Calculated properties

Within PBEsol on rescaled r²SCAN geometries, a free-standing 2.96 nm thick (101) film of MoSi2 [I4/mmm] (30 atomic layers, both faces Si-terminated and cut 0.99 Å above the next Mo layer, 300 K, current along [010]) (remark: not checked against measurements) is found to have a width-normalised Sharvin conductance G_Sh/W of 10.3 G₀/nm, an area-normalized ballistic conductance of 0.269 ×10¹⁵ S/m², a ballistic conductance per area normalized to the bulk value of 2.29 and a σ/σ_bulk in the constant relaxation time approximation with τ = τ_bulk of 1.58.